First-principles data

[DFT (LDA)] V3SnO8 (P2): net magnetic moment μ = 0.2 μ_B/atom
[rev-vdW-DF2] VSnS3Se (No. 6), at the lattice parameters of TaSnS3Se: net magnetic moment μ = 0.1 μ_B/atom
[DFT (r2SCAN)] V3Ir3Ge2Si (No. 189), at the lattice parameters of Nb3Ir3Ge2Si: net magnetic moment μ = 0.7 μ_B/atom
[mBEEF] Y2MnS4 (No. 227): net magnetic moment μ = 0.7 μ_B/atom
[AM05] Fe7Co (No. 166): net magnetic moment μ = 2.2 μ_B/atom
[DFT (LDA)] VMnFeIn (No. 216): net magnetic moment μ = 0.2 μ_B/atom
[DFT (r2SCAN)] SrV10O15 (No. 64), uniaxial [010] strain of +3%, laterally clamped: net magnetic moment μ = 0.5 μ_B/atom
[N12] VFe3 (No. 139) (remark: doubtful): net magnetic moment μ = 1.3 μ_B/atom